DFT results

SrRh₂Cu (No. 160) by r2SCAN => D(EF) 0.74 per eV per atom